Compound & Space group & System & Functional & Remark & E$_{f}$ [eV atom⁻¹] \\
\hline
ordered Ti$_{3}$Te$_{0.5}$S$_{0.5}$ & #12 & 2 + 2 superlattice & MS-B86bl & doubtful: it includes the strain energy of another functional's geometry & -0.57 \\